First-principles data

BaCa₂Ge₄ (barium calcium germanide) (Immm) was studied in DFT-r2SCAN, where its absolute value of eQV_zz/h at the calcium nucleus equals 0.212 MHz and its max. NQR freq. (Ca) equals 0.041 MHz.
Within DFT-r2SCAN, the Zr-Ru-Pt-Bi compound Zr₂RuPtBi₂ (I-42d) is found to have an absolute value of eQV_zz/h at the ruthenium nucleus of 5.25 MHz, a max. NQR freq. (Ru) of 1.58 MHz, an electric field gradient (EFG) Vzz at bismuth nuclei of -23.4 ×10²¹ V/m², an EFG asymmetry (Bi) of 0.74, an absolute value of eQV_zz/h at the bismuth nucleus of 239 MHz and a max. NQR freq. (Bi) of 38.0 MHz.
Within r2SCAN+rVV10, NH₄NaS (R-3m) is found to have an absolute value of eQV_zz/h at the nitrogen nucleus of 0.430 MHz, a max. NQR freq. (N) of 0.323 MHz, an electric field gradient (EFG) Vzz at sulfur nuclei of 0.45 ×10²¹ V/m², an EFG asymmetry (S) of 0.00, an absolute value of eQV_zz/h at the sulfur nucleus of 0.754 MHz and a max. NQR freq. (S) of 0.377 MHz.
ThCr2Si2-type BaPd₂As₂ (I4/mmm) was studied in DFT-r2SCAN, where its absolute value of eQV_zz/h at the arsenic nucleus equals 119 MHz and its max. NQR freq. (As) equals 59.7 MHz.
Cs₃CaMg₂Cl₉ (cesium calcium magnesium chloride) (P-3m1) was studied in r2SCAN+rVV10, where its absolute value of eQV_zz/h at the magnesium nucleus equals 0.157 MHz and its max. NQR freq. (Mg) equals 0.047 MHz.
the Sc-Mg-Cu-Ag compound Sc₅Mg₂Cu₂Ag (P4/mbm) was studied in DFT-r2SCAN, where its absolute value of eQV_zz/h at the copper nucleus equals 7.37 MHz, its max. NQR freq. (Cu) equals 3.94 MHz, its electric field gradient (EFG) Vzz at silver nuclei equals 1.29 ×10²¹ V/m² and its EFG asymmetry (Ag) equals 0.00.
Sr₃CaBr₆Cl₂ (C2/m) was studied in r2SCAN+rVV10, where its absolute value of eQV_zz/h at the chlorine nucleus equals 7.09 MHz and its max. NQR freq. (Cl) equals 3.76 MHz.
Cr2MnSi (Immm) was studied in DFT-r2SCAN, where its absolute value of eQV_zz/h at the manganese nucleus equals 29.0 MHz, its max. NQR freq. (Mn) equals 7.96 MHz, its electric field gradient (EFG) Vzz at silicon nuclei equals -1.65 ×10²¹ V/m² and its EFG asymmetry (Si) equals 0.97.
Within r2SCAN+U, Ca₂BiCrO₆ (calcium bismuth chromium oxide) (Cmc2₁) is found to have an absolute value of eQV_zz/h at the bismuth nucleus of 315 MHz, a max. NQR freq. (Bi) of 52.3 MHz, an electric field gradient (EFG) Vzz at chromium nuclei of 9.61 ×10²¹ V/m², an EFG asymmetry (Cr) of 0.13, an absolute value of eQV_zz/h at the chromium nucleus of 34.8 MHz and a max. NQR freq. (Cr) of 17.5 MHz.
Within DFT-r2SCAN, the Mn-Au-Zn compound Mn₂Au₈Zn (C2/m) is found to have an absolute value of eQV_zz/h at the zinc nucleus of 3.37 MHz and a max. NQR freq. (Zn) of 1.00 MHz.
Within DFT-r2SCAN, Ti2Pt3Ga (P2/m) is found to have an absolute value of eQV_zz/h at the gallium nucleus of 21.2 MHz and a max. NQR freq. (Ga) of 11.0 MHz.
Within DFT-r2SCAN, germanium nitride (I-43d) is found to have an absolute value of eQV_zz/h at the nitrogen nucleus of 4.30 MHz and a max. NQR freq. (N) of 3.22 MHz.